DFT results

VN (P-6m2), Rh on N's site by r2SCAN -> partial charge on rhodium from Bader analysis -0.69 e, local magnetic moment on Rh 0 μ_B, defect relaxation volume 14.9 Å^3, shortest rhodium-vanadium distance 2.16 angstrom, shortest rhodium-nitrogen distance 2.28 angstrom
TiSi$_{2}$ (Cmcm), point defect $\mathrm{Rh_{Ti}}$ by r2SCAN -> partial charge on rhodium from Bader analysis -1.06 e, local magnetic moment on Rh 0 μ_B, defect relaxation volume 2.3 Å^3, shortest rhodium-silicon distance 2.40 angstrom
isolated Rh atom dissolved in a-SiOC (9% C, no H), total cell charge +1, mean over cells of the lowest-energy site by r2SCAN (remark: the glass is a bond-switching model) -> atoms-in-molecules (AIM) charge on Rh 0.13 e, total spin moment M$_{tot}$ 0.7 μ_B